DFT results

According to HSE06 on r2SCAN+rVV10 geometries, a 3-layer stack of BN in Ab Bc Ab stacking (notation starts at the bottom, capitals mark anions, subject to a perpendicular field D/ε0, positive when directed upward, structure kept fixed) (remark: not checked against measurements) has a calculated band gap at 0 V/nm of 5.712 eV.